Computed values

amorphous indium gallium oxide with an atomic In:Ga ratio of 1:2, O atom (bonded to 3 Ga; 3.05 Å from the defect) at an O vacancy (charge 0; the missing O was bonded to 1 In and 2 Ga; nearest metals Ga at 1.2 Å, In at 2.2 Å, Ga at 2.6 Å, Ga at 2.8 Å and Ga at 3.5 Å); r²SCAN (remark: not checked against measurements; a learned potential made the glass; with the core hole its sign may differ); initial-state O 1s core-level shift (CLS) from the mean O binding energy in the defect-free film 0.77 eV; initial-state O 1s core-level binding energy shift relative to the same atom in the defect-free structure 0.43 eV
hexagonal lanthana, Zr–H defect pair (Zr_La–H_i), charge +1, spin 1/2, about C1 symmetry, nucleus: H with 1 O at 1.02 Å, 1 Zr at 2.42 Å and 3 La at 2.69 to 2.91 Å, part of the defect and with the most spin; PBEsol on HSE06 geometries (remark: this charge is never the stable one); ¹H Fermi contact coupling 27.9 MHz; electron–nuclear dipolar coupling A_dip of ¹H (A∥ = A_iso + 2A_dip) 23.7 MHz; N↑ − N↓ in the atom's Voronoi cell 0.315 electrons
alpha-quartz GeO2 (space group P3121), Ga migration by the interstitial mechanism, path: the lowest for long-range travel along one line, charge +3; r²SCAN (remark: not checked against measurements); barrier height for migration 0.38 eV
3C-silicon carbide, Mn on the Si site (Mn_Si), 3C polytype, charge +1, spin 1, about Td symmetry, nucleus: Mn with 4 C at 1.92 Å, part of the defect and with the most spin; DD-PBE0 on HSE06 geometries (remark: not checked against measurements; may be spin-contaminated); ⁵⁵Mn quadrupole coupling constant CQ 0.00 MHz
N on O's site near the interface of amorphous Al2O3 on β-Ga2O3(-201), 3.3 Å into the β-Ga2O3 from interface 1; HISS (remark: one site in one model; a metastable level in HSE06; an unsure charge correction; the same calculation in HSE06 missed its lab check); E(+4/+3) − EV(β-Ga2O3) 1.31 eV
bare m-ZrO2(-111) surface, surface Zr atom (bonded to 6 O, and to O of the adsorbate; 1.2 Å below the adsorbate-free surface's top heavy atom) beside reacted SiMe3(OH) (split into C3H9OSi (on Zr) and H (on O)), surface coverage 0.75 nm⁻²; r2SCAN ΔSCF on r2SCAN+rVV10 geometries (remark: its lab check passed, but had no case like this; its calibration, in a metal, may not carry over; other products may be lower; less sure for a transition metal in a compound); BE(Zr 3d5/2) relative to E_vac of the surface prior to adsorption (single-line experimental calibration) 186.50 eV
SiO2(101) (α-cristobalite, 4.9 single silanols/nm²), reaction Ga-O-H* + TiCl4 → Ga-O-TiCl3* + HCl (next cycle's ligand exchange; following O-H* + GaMe3 → O-GaMe2* + CH4 and then O-GaMe2* + H2O → O-GaMe(OH)* + CH4 and then O-GaMe(OH)* + H2O → O-Ga(OH)2* + CH4; the grafted Ga is bonded to one O and one OH of the surface), 1.63 nm² supercell; r2SCAN+rVV10 (remark: the starting surface has a lower form); top of the slab's occupied states referenced to vacuum after the step once any gaseous product has left -8.32 eV; lowest unoccupied orbital energy of the slab on the vacuum scale after the step, once any gaseous product has left -4.25 eV; Δμz per cell (z outward, surface after the step minus surface before, any gaseous product removed) -0.37 e Å
zinc-blende indium(III) arsenide (space group F-43m, no. 216), vanadium on the In site, neutral defect with 2 unpaired electrons; PBEsol (partly with r2SCAN force constants) + T-matrix and Boltzmann transport (remark: the same calculation in r2SCAN missed its lab check; leaves out scattering by the defect's spin or reorientation; the host's gap nearly or wholly closes in this functional); defect concentration for a 10% reduction in lattice thermal conductivity at 300 K 2.1e+19 per cm³; defect concentration for a 50% reduction in lattice thermal conductivity at 300 K 3.6e+20 per cm³